{"compound": "(11-20) rhombohedral PtKCsCl3Br3 surface", "space_group": "#160", "system": "slab thickness = 11.2 Å", "method": "PBE", "average distance from each atom to its closest neighbor [angstrom]": 2.655, "vertical distance between the film's topmost and bottommost nuclei [angstrom]": 10.85, "min. internuclear distance [angstrom]": 2.358}
{"compound": "(11-20) rhombohedral ordered Mg0.5Zn0.5O surface", "space_group": "#166", "system": "slab thickness = 6.0 Å", "method": "PBE", "remark": "doubtful: it includes the strain energy of another functional's geometry", "surface formation energy [J m-2]": 1.67}
{"compound": "tetragonal NaGe5", "space_group": "#113", "method": "r²SCAN", "near-Fermi-level density of states (DOS, window half-width ≈ 0.4 eV) [states/eV per atom]": 0.179}
{"compound": "orthorhombic cesium peroxide", "space_group": "#71", "system": "S on the O site, 1 of 16 replaced", "method": "PBEsol", "theoretical largest gap near EF [eV]": 1.682, "theoretical gap between the highest occupied and lowest unoccupied levels [eV]": 1.682}
{"compound": "FeB-type TiSi", "space_group": "Pnma", "system": "(100) surface, 6.5 Å film", "method": "PBEsol", "remark": "doubtful", "near-Fermi-level density of states (DOS, window half-width ≈ 0.2 eV) [states/eV per atom]": 0.569}
{"compound": "La2InScO6", "space_group": "R3", "method": "SevenNet-0 (machine-learned potential)", "c44 [GPa]": 52.41, "highest phonon frequency at q = 0 for the cell used in the calculation [cm⁻¹]": 604.8}
{"compound": "monoclinic Sn3S2Se4", "space_group": "#8", "method": "MACE-MPA-0+D3(BJ) (machine-learned potential)", "isotropic shear modulus μ (Hill approximation) [GPa]": 18.54, "VRH-averaged elastic modulus E [GPa]": 46.07, "polycrystalline Poisson's ratio ν (Hill average)": 0.243}
{"compound": "TaZrN", "system": "(100) film, about 8 Å thick, with Al for the outermost Zr", "method": "PBEsol", "theoretical band gap [eV]": 0.00}
{"compound": "(110) chalcopyrite-type LiPN2 surface", "system": "slab thickness = 4.8 Å", "method": "PBE", "electron affinity (EA) [eV]": 2.85}
{"compound": "orthorhombic MoWSe3Te", "space_group": "#44", "system": "neutral W vacancy (next to 2 Se and 4 Te), 24-atom simulation cell", "method": "PBE+D3(BJ)", "mean outward NN displacement Δr around the defect [angstrom]": -0.105, "largest displacement of a host atom [angstrom]": 0.133}
{"compound": "orthorhombic PdTiSi2", "space_group": "#26", "method": "MACE-MPA-0 (machine-learned potential)", "K0 [GPa]": 73}
{"compound": "rhombohedral chromium(III) fluoride", "space_group": "#167", "system": "neutral Cr self-interstitial, 32-atom simulation cell", "method": "r²SCAN", "theoretical largest gap near EF [eV]": 0.813, "theoretical gap between the highest occupied and lowest unoccupied levels [eV]": 0.000}